| Compound | System | Method | Remark | Calculated band gap of the undoped host [eV] |
|---|---|---|---|---|
| BN in the cubic F-43m structure with 1.56% of the N atoms replaced by O (1.3×10²¹ cm⁻³) | periodic charge-neutral doping, pristine r2SCAN lattice constants, SOC not included | LAK on r2SCAN geometries | not checked against measurements | 5.527 |